1. O-deficient site (V_O) with added H close to the a-La2O3/a-SiO2 interface, a-SiO2 side of interface 1, d = 0.3 Å: HSE06 (remark: one site in one model; includes a wider rearrangement of the stack; its depth differs with its charge; this method missed its lab check) defect level (+1/-1) above E_V of a-La2O3 3.97 eV